Simulation summary

Formula & Space group & Case & Theory & Remark & Result \\
\hline
delafossite AlCuO2 & R-3m & Fe substitutional on Cu, doped with 25% iron & PBEsol+SOC & - & M_tot per cell 2.998 μB; maximum site-projected spin moment 2.832 μB; largest orbital moment magnitude on any atom 0.272 μB \\
NaBS2 & R-3c & Sb substituting for S (2-fold site), 1 in 24 & r²SCAN & - & M_tot per cell 1 μB; maximum site-projected spin moment 0.188 μB \\
AlCr3Zn2Se8 & R-3m & neutral Zn-on-Cr antisite defect, cell size N_atoms = 28 & r2SCAN+rVV10 & doubtful: the moment doesn't fit the electron count, so bands are partly filled on this k-mesh & M_tot per cell 14.15 μB; maximum site-projected spin moment 3.031 μB \\
1T-PtS2 & P-3m1 & Fe substituting for Pt, 5.56% Fe & LDA & doubtful: the moment doesn't fit the electron count, so bands are partly filled on this k-mesh & M_tot per cell 1.455 μB; maximum site-projected spin moment 1.163 μB \\
quartz (SiO2) & P3221 & Bi substitutional on Si, 1/9 substitution & LDA & - & M_tot per cell 1 μB; maximum site-projected spin moment 0.198 μB \\
Heusler GaMnCo2 & - & Au substitutional on Mn, 1/8 substitution & r²SCAN & doubtful & M_tot per cell 35.66 μB \\
Sc2C3N6 & R-3c & Ti substitutional on Sc, 1/8 substitution & r2SCAN+rVV10 & - & M_tot per cell 1 μB \\
MgPbSSe & P-6m2 & Sb substituting for S (next to 6 Mg), 1 in 8 & PBEsol & doubtful: the moment doesn't fit the electron count, so bands are partly filled on this k-mesh & M_tot per cell 0.889 μB; maximum site-projected spin moment 0.261 μB \\
ordered AgAlS0.5Te1.5 & C2 & Sb substitutional on S, 1/6 substitution & LAK & - & M_tot per cell 1 μB; maximum site-projected spin moment 0.231 μB \\
Ag3K3Sb2 & R-3m & neutral missing Ag atom, cell size N_atoms = 32 & r²SCAN & - & M_tot per cell 1 μB; maximum site-projected spin moment 0.189 μB \\
orthorhombic CuGeO3 & - & vanadium substitutional on Ge, 1/8 substitution & r2SCAN+rVV10 & not the ground state & M_tot per cell 7 μB; maximum site-projected spin moment 0.711 μB \\
SnZnAg2S4 & I-42m & Pd substitutional on Sn, 1/4 substitution & B3PW91 & doubtful & M_tot per cell 0.001 μB; maximum site-projected spin moment 0.000 μB \\
V2IrCoSi2 & Pm & neutral V vacancy (site 4 of 8), 48-atom cell & LDA & - & M_tot per cell 0.925 μB; maximum site-projected spin moment 0.320 μB \\
HfZr3S6Se2 & Cm & Bi substituting for Se (site 1 of 2), 12.5% Bi & mBEEF & doubtful: the moment doesn't fit the electron count, so bands are partly filled on this k-mesh & M_tot per cell 0.667 μB; maximum site-projected spin moment 0.160 μB \\
Mn3Sn2S2 & R-3m & neutral S vacancy, 28-atom cell & LDA & doubtful: the moment doesn't fit the electron count, so bands are partly filled on this k-mesh & M_tot per cell 20.77 μB; maximum site-projected spin moment 2.041 μB \\
ordered Cs0.5K0.5CdSb & P-3m1 & neutral missing Sb atom, cell size N_atoms = 24 & LDA & doubtful & M_tot per cell 0.330 μB; maximum site-projected spin moment 0.017 μB \\
Sb2Se2Te & R-3m & Pd substitutional on Sb, 1/14 substitution & r2SCAN+rVV10 & doubtful: the moment doesn't fit the electron count, so bands are partly filled on this k-mesh & M_tot per cell 1.25 μB; maximum site-projected spin moment 0.441 μB \\
PtRhFeMg & F-43m & Ag substitutional on Rh, 1/8 substitution & PBEsol & doubtful & M_tot per cell 31.51 μB \\
6H-ZnS & P63mc & Zr substitutional on Zn (site 3 of 3), 1/18 substitution & EV93 & doubtful & M_tot per cell 2.006 μB; maximum site-projected spin moment 1.188 μB \\
aluminate sodalite Al6Cd4O12Te & - & Hg substitutional on Al, 1/12 substitution & PBEsol & - & M_tot per cell 1 μB; maximum site-projected spin moment 0.211 μB \\
PtMn3N & P-4m2 & neutral interstitial He, cell size N_atoms = 40 & HSE06 & - & M_tot per cell 1.877 μB; maximum site-projected spin moment 3.513 μB \\
ordered GaTe0.375Se0.625 & P3m1 & P substitutional on Se (site 5 of 5), doped with 6.67% phosphorus & rev-vdW-DF2 & doubtful: the moment doesn't fit the electron count, so bands are partly filled on this k-mesh & M_tot per cell 0.558 μB; maximum site-projected spin moment 0.065 μB \\
InAgCs2Cl6 & I4/mmm & Te substitutional on Cl, 1/18 substitution & PBEsol & - & M_tot per cell 0.901 μB; maximum site-projected spin moment 0.377 μB \\
zircon-type VGdO4 & - & Ba substitutional on Gd, 1/6 substitution & BEEF-vdW & doubtful & M_tot per cell 34.49 μB; maximum site-projected spin moment 6.760 μB \\